Simulation summary

ThCo₂CAs (Cmcm) / r²SCAN / formation enthalpy -0.44 eV per atom
HoMoO₄Cl (C2/m), F on the O site (F_O) / the study of a defect in HSE06 (on r2SCAN's structures) (remark: 4f levels left out) / deepest defect energy level above the VBM or below the CBM, whichever is closer (DFT-HSE06) 1.31 eV / dopant donor level below the CBM (HSE06) 1.31 eV
Ba₄Sb₂O (Pcca) / r²SCAN / formation enthalpy -1.71 eV per atom
Ca2Y2O5 (Cmcm) / PBE0 / net spin moment 0.00 μ_B/atom
Ni₆RhZn₃Ga₂ (P1), (001) slab / r²SCAN (remark: on the NiRhZn2 side of (001), next to Rh) / energy barrier for dissociating gaseous CH₄ on the surface (r²SCAN) 0.55 eV / activation barrier E_a for CH₄(ads) dissociation calculated with the r2SCAN functional 0.63 eV / TS energy for CH₄ bond scission calculated with the r2SCAN meta-GGA 0.55 eV
LaNiAsO (P4/nmm), (102) slab / r²SCAN / adsorption energy of intact H₂ (r²SCAN) -0.10 eV
Ni₂CuAl (Pmma) / r²SCAN / net spin moment 0.00 μ_B/atom
Lu4MgAl6O16 (C2/m) / r²SCAN / high-frequency dielectric constant ε_∞ (r2SCAN) 3.19
FeAl₈Mo₇O₂₄ (Cm) / r2SCAN+U (remark: the magnetic order is undecided) / net spin moment 0.20 μ_B/atom
AcCuTe₂ (R3̄m), Zr on the Ac site (Zr_Ac) / the study of a defect in HSE06 (with r2SCAN+rVV10's lattice and size correction) / HSE06 depth of the Zr donor level below the CBM 1.26 eV / acceptor transition level of the defect above the valence band maximum (HSE06) 2.46 eV / deepest defect energy level above the VBM or below the CBM, whichever is closer (DFT-HSE06) 1.26 eV
Cu3VO4 (Pnnm) / r2SCAN+U / maximum local moment m_max 0.90 μ_B / J_s 0.00 T / energy gain of the FM state over the most stable alternative spin configuration -4 meV per magnetic atom
Pb₁₂HgZr₁₁O₃₆ (P1), (2̄11) slab / r²SCAN (remark: perhaps lowered by a distortion) / specific surface energy 0.80 J/m^2
NaAuSc₆I₁₂ (R3̄) / HSE / calculated bandgap energy 1.20 eV
Ir₃Sn₇ (Im3̄m) / r²SCAN / formation enthalpy -0.25 eV per atom
KCuZrSe3 (Cmcm) / r²SCAN / bulk modulus K 37 GPa
CoTi3O7 (P-1) / HSE / calculated bandgap energy 3.02 eV